Computed values

r²SCAN predicts that LiAuO (space group Fddd) (at 15 GPa) has a cell volume per atom of 11.1 A^3/atom.